Simulation summary

crystal; symmetry; functional; remark; energy relative to the ordered Pmmm structure [meV/atom]
ZrGe2SiO8; Amm2; SevenNet-l3i5 (machine-learned potential); -; -21.53
Sc3GaN4; Fmmm; HSE06; doubtful: it includes the strain energy of another functional's geometry; 5.236
cobalt nickel cadmium nitride (Co3Ni3Cd2N2); P4mm; BLYP; doubtful: it includes the strain energy of another functional's geometry; -10.72
CsGeI2Br; Pmm2; PBE; -; 12.56
Fe2CoCu intermetallic; Cmcm; EAM (force field); -; 0.484
Ta2CN; Pmmn; PET-OMAD-S (machine-learned potential); -; 7.130
Ti2CdPb intermetallic; P4/mmm; PET-OMAD-S (machine-learned potential); -; -26.85
Ti2CN; Pmm2; GFN1-xTB (tight binding); -; -6.085
magnesium cadmium fluoride (Mg3CdF8); Amm2; PBEsol; -; -13.60
titanium cadmium silicide (Ti2CdSi); I4/mmm; PBE; doubtful: it includes the strain energy of another functional's geometry; 9.323
titanium niobium nitride (Ti2NbN3); Pmmn; TPSS; doubtful: it includes the strain energy of another functional's geometry; -9.385
CsCdI2Br; Fmmm; PBE+SOC; -; 13.84
IrNi2Cu; P4/mmm; PBE; doubtful; 68.41